Calculated properties

[PBEsol ΔSCF on r²SCAN+rVV10 geometries] amorphous InGaZnO4 with 6.9 OH per nm², O atom (bonded to H and C; donating an H bond to O) of intact adsorbed acetic acid, coverage 0.86 per nm² (remark: not checked against measurements; one small patch, and a learned potential made the glass; the surface is metastable, as it has a lower form): core-level O 1s binding-energy shift (relative to O bonded to H and C in gaseous AcOH) = -1.95 eV
[PBEsol ΔSCF on r²SCAN geometries] alpha-quartz silicon dioxide, H at an interstitial site (H_i), charge +1, atom: O with 1 H at 1.00 Å and 2 Si at 1.75 to 1.76 Å, 1.0 Å from the defect (remark: such values missed their lab check): core-level O 1s binding-energy shift (relative to the perfect crystal) = 3.65 eV
[HSE06 ΔSCF on r²SCAN+rVV10 geometries] fluorinated wurtzite ZnO(0001), with 5.6 bridging F per nm², surface O atom (bonded to 4 Zn; 2.0 Å below the surface's top heavy atom; one of 6 alike) (remark: its lab check passed, but had no case like this; the slab has an unscreened polarization field; the slab's own field lowers the top's lines by roughly 0.2 eV against the substrate's): core-level O 1s binding-energy shift (relative to the substrate's own line) = -0.15 eV
[HSE06 ΔSCF] HfO2/SiO2 on strained Si0.75Ge0.25(001) lattice-matched in plane to Si, O atom (bonded to 1 Si at 1.66 Å and 1 P at 1.66 Å with an angle of 152°; bonded to the added P; 0.1 Å into the Si0.75Ge0.25 from the Si0.75Ge0.25/SiO2 interface at the channel's upper face) at a Si dangling bond (backed by one Ge, one O and one Si) with P in place of the Si (charge 0; 0.5 Å into the Si0.75Ge0.25 from the Si0.75Ge0.25/SiO2 interface at the channel's upper face) in a stack (remark: atoms' shifts narrowly missed their lab check; one small model of the interface; the alloy is an ordered stand-in): core-level O 1s binding-energy shift (relative to the same atom without the defect) = 0.09 eV
[HSE06 ΔSCF on r²SCAN geometries] β-silicon nitride (P63/m), O-O pair (O_i–O_i), charge 0, on the N site with 3 Si at 1.73 to 1.74 Å, atom: O with 2 Si at 1.58 to 1.83 Å, part of the defect (remark: such values missed their lab check): core-level O 1s binding-energy shift (relative to O on N's site at charge +1) = -3.32 eV
[r²SCAN ΔSCF] hafnium orthosilicate (HfSiO4) (I41/amd), vacancy-vacancy pair (v_O–v_Hf), charge -2, atom: O with 2 Si at 1.65 to 1.76 Å and 1 Hf at 2.31 Å, 4.2 Å from the defect (remark: such values missed their lab check): core-level O 1s binding-energy shift (relative to the perfect crystal) = 0.97 eV, initial-state part of the O 1s shift (relative to the perfect crystal) = 0.77 eV, final-state (screening) part of the O 1s shift (relative to the perfect crystal) = 0.20 eV
[r²SCAN ΔSCF] β-Ga2O3 (C2/m), S on O's site next to a vacancy of O, charge 0, on the O site with 3 Ga at 1.84 to 1.94 Å, atom: O with 3 Ga at 1.84 to 1.96 Å, 2.8 Å from the defect (remark: such values missed their lab check): core-level O 1s binding-energy shift (relative to the same site in the perfect crystal) = 0.17 eV, core-level O 1s binding-energy shift (relative to the mean over O's sites in the perfect crystal) = -0.06 eV, initial-state part of the O 1s shift (relative to the same site in the perfect crystal) = 0.30 eV, final-state (screening) part of the O 1s shift (relative to the same site in the perfect crystal) = -0.13 eV
[LAK ΔSCF on r²SCAN geometries] amorphous In-Ga-Zn oxide (In:Ga:Zn = 1:1:2), O atom (neighbours Zn at 1.88 Å (which has 4 O), Zn at 1.94 Å (4 O), Zn at 2.00 Å (4 O); 1.52 Å from the defect) at an O vacancy holding one H (charge -1; as H on metal; the missing O was bonded to 1 Ga and 2 Zn; nearest metals Zn at 1.6 Å, Zn at 1.9 Å, Ga at 2.0 Å, Zn at 2.9 Å and Ga at 3.3 Å) (remark: not checked against measurements; a learned potential made the glass; it may ionize in a larger cell; metals trap two of the electrons, and in HSE06 such forms are almost never as stable as charge +1; without the cell's charged background, about 0.2 eV higher per unit of positive charge): core-level O 1s binding-energy shift (relative to its element's mean in the defect-free film) = -1.41 eV
[LAK ΔSCF on r²SCAN geometries] amorphous oxide with a metal composition of In:Ga:Zn = 5:1:3, O atom (of a hydroxyl; neighbours Zn at 2.09 Å (which has 4 O), Zn at 2.10 Å (4 O), In at 2.21 Å (5 O); H at 0.983 Å; 0.98 Å from the defect) at an O vacancy holding two H (charge +2; as one H on metal and a hydroxyl; the missing O was bonded to 3 In and 1 Ga; nearest metals Ga at 1.8 Å, In at 2.3 Å, In at 2.3 Å, In at 2.3 Å and In at 3.5 Å) (remark: a learned potential made the glass; without the cell's charged background, about 0.2 eV higher per unit of positive charge): core-level O 1s binding-energy shift (relative to its element's mean in the defect-free film) = 1.75 eV
[LAK ΔSCF on r²SCAN geometries] amorphous Ga-Zn oxide (Ga:Zn = 1:2), O atom (of a hydroxyl; neighbours Zn at 1.89 Å (which has 4 O), Zn at 2.13 Å (6 O); H at 0.967 Å; 0.97 Å from the defect) at interstitial H (charge -1; as a hydroxyl; nearest metals Ga at 2.3 Å, Zn at 2.3 Å, Zn at 2.4 Å, Zn at 2.6 Å and Zn at 2.7 Å) (remark: a learned potential made the glass; metals trap two of the electrons, and in HSE06 such forms are almost never as stable as charge +1; includes a lasting rearrangement of the glass; without the cell's charged background, about 0.2 eV higher per unit of positive charge): core-level O 1s binding-energy shift (relative to its element's mean in the defect-free film) = 0.55 eV
[r²SCAN ΔSCF] amorphous In-Zn-O with In:Zn = 5:1, O atom (neighbours Zn at 2.06 Å (which has 5 O), In at 2.15 Å (5 O), In at 2.24 Å (6 O), In at 2.40 Å (5 O); 3.84 Å from the defect) at an O vacancy (charge 0; the missing O was bonded to 4 In; nearest metals In at 1.8 Å, In at 2.0 Å, In at 2.8 Å, In at 2.8 Å and In at 3.7 Å) (remark: not checked against measurements; a learned potential made the glass; the structure isn't a minimum in HSE06; it may ionize in a larger cell; includes a lasting rearrangement of the glass): core-level O 1s binding-energy shift (relative to its element's mean in the defect-free film) = -0.16 eV
[HSE06 ΔSCF] orthorhombic Hf0.5Zr0.5O2(100) on amorphous SiO2, O atom (bonded to 1 Si at 1.68 Å, 1 Zr at 2.06 Å and 1 Hf at 2.26 Å; 2.1 Å from the defect's centre; 0.1 Å into the amorphous SiO2 from the interface) at an O vacancy (charge -1; spin moment 1 μB; 0.3 Å into the orthorhombic Hf0.5Zr0.5O2 from the interface) in a stack (remark: atoms' shifts narrowly missed their lab check; one small model of the interface; the alloy is an ordered stand-in; the mean of any spin-split line; includes this model's interface dipole): core-level O 1s binding-energy shift (relative to the mean line inside the orthorhombic Hf0.5Zr0.5O2 without the defect) = -0.19 eV
[PBEsol ΔSCF on r²SCAN geometries] bixbyite indium(III) oxide (Ia-3), In-site Ni (Ni_In), charge +1, on the In site with 6 O at 2.18 Å, atom: O with 1 Ni at 1.94 Å and 3 In at 2.21 to 2.27 Å, 1.9 Å from the defect (remark: such values missed their lab check): core-level O 1s binding-energy shift (relative to the perfect crystal) = 0.33 eV
[LAK ΔSCF on r²SCAN geometries] amorphous In-Zn-O with In:Zn = 1:5, O atom (of a hydroxyl; neighbours Zn at 1.95 Å (which has 4 O), In at 2.23 Å (5 O); H at 0.996 Å; 1.0 Å from the defect) at interstitial H (charge -1; as a hydroxyl; nearest metals Zn at 2.4 Å, Zn at 2.5 Å, In at 2.6 Å, Zn at 2.7 Å and In at 2.9 Å) (remark: a learned potential made the glass; it may ionize in a larger cell; metals trap two of the electrons, and in HSE06 such forms are almost never as stable as charge +1; without the cell's charged background, about 0.2 eV higher per unit of positive charge): core-level O 1s binding-energy shift (relative to its element's mean in the defect-free film) = 0.23 eV
[r²SCAN ΔSCF] amorphous In-Ga oxide (In:Ga = 1:1), O atom (of a hydroxyl; neighbours In at 2.26 Å (which has 6 O), In at 2.28 Å (5 O), In at 2.33 Å (6 O); H at 0.980 Å; 0.98 Å from the defect) at interstitial H (charge +1; as a hydroxyl; nearest metals In at 2.7 Å, In at 2.7 Å, Ga at 2.8 Å, In at 2.8 Å and In at 2.9 Å) (remark: a learned potential made the glass; includes a lasting rearrangement of the glass; without the cell's charged background, about 0.2 eV higher per unit of positive charge): core-level O 1s binding-energy shift (relative to its element's mean in the defect-free film) = 1.39 eV
[r²SCAN ΔSCF] alpha-aluminum oxide (R-3c), Al-site P (P_Al), charge 0, atom: O with 3 Al at 1.78 to 1.92 Å, 2.4 Å from the defect (remark: such values missed their lab check): core-level O 1s binding-energy shift (relative to the perfect crystal) = -1.10 eV, initial-state part of the O 1s shift (relative to the perfect crystal) = -0.87 eV, final-state (screening) part of the O 1s shift (relative to the perfect crystal) = -0.23 eV